Calculated properties

Q: What does PET-OMAD-S (machine-learned potential) give for ScTiN (P3m1, No. 156)?
A: The wavenumber of the lowest-lying optical phonon at the Brillouin zone centre (negative if imaginary) is 238.8 cm^-1.

Q: What does DFT-LDA give for RbMg4P2As (P4/mmm, No. 123) (+2.4% [100] uniaxial strain)?
A: The volume per atom is 24.0 Å3/atom.

Task: estimate the SevenNet-l3i5 (machine-learned potential) result for Cu2AgAl3S6 (C2, No. 5).
Answer: speed of sound (shear waves, polycrystal) 2.699 km s⁻¹ and ΘD (elastic) 334.6 K

Task: estimate the DFT (PBEsol) result for Cs2Mg2SbBi (P4mm, No. 99).
Answer: volume per atom 36.4 Å3/atom